First-principles data

| Formula | Symmetry | System | Theory | Result |
|---|---|---|---|---|
| Bi3AsS3 | R3m, rhombohedral | - | rSCAN | mean electron effective mass 1.05 m_e |
| Bi2Te3 | - | atomically thin sheet | DFT-PBE | electron affinity 4.5 eV |
| PbInLi2 | Fm-3m, cubic | - | DFT (LDA) | density of states within about 0.2 eV of the Fermi level 0.314 states/eV per atom; shear modulus (Hill average) 20.76 GPa; Young's modulus (Hill average) 53.50 GPa; elastic constant C11 55.84 GPa; elastic constant C12 35.38 GPa; elastic constant C44 33.21 GPa |
| Mn7Er4Si6 | Im-3m, cubic | - | DFT-PBE | formation energy -0.4 eV/atom |